DFT results

When tetragonal PbSiN2 in I-42d (constrained to the CaSiN2 lattice) is calculated with PET-MAD-S 1.6 (machine-learned potential) (remark: without LO-TO splitting), the highest Γ-point phonon frequency is 1086 cm⁻¹.

We ran PBEsol on tetragonal Zn2OS in I-42d (remark: without LO-TO splitting) and found that its highest Γ-point phonon frequency is 471 cm⁻¹.